Within DFT (r2SCAN), slip by 1/3[2-1-10] on (0001) in Sc in P63/mmc (remark: not checked against measurements) is found to have a unstable stacking fault energy (relaxed only along the normal) of 410 mJ/m², a fraction of the slip at the energy's maximum (relaxed only along the normal) of 0.5 and a greatest restoring stress (relaxed only along the normal) of 4.48 GPa.

Within PBEsol on r²SCAN geometries, Ru diffusing by the vacancy mechanism in titanium aluminum nitride Ti₂AlN in P6₃/mmc (on Al's site, paired with a vacancy of Al) (remark: the same calculation in r2SCAN missed its lab check; diffusion in real samples may be far faster) is found to have an activation energy of diffusion with equilibrium vacancies (against bulk Al) of 4.00 eV.

a parallel bilayer of CdI2-type PbCl2 on InSe in AbbA CaB stacking (sites lettered from the bottom, anions in capitals, strained to a common lattice) was studied in optB86b-vdW (remark: not checked against measurements; sensitive to the choice of valence shells), where its energy relative to AbbA BcA stacking equals -7.83 meV per unit cell and its interlayer spacing between the facing atomic planes equals 2.901 Å.

the O-decorated Σ19 (116)/[11̄0] STGB in BCC Mo (interstitial, 1.63 solute atoms per nm²) was studied in PBEsol + Landauer transport (remark: the same calculation in r2SCAN missed its lab check on pure metals' clean boundaries; may not be converged), where its specific resistance added to the clean boundary's equals 0.091 fΩ m², its specific resistance equals 0.911 fΩ m², its mean electron reflection probability equals 53.7 % and its Landauer conductance per area equals 0.5888 ×10¹⁵ S/m².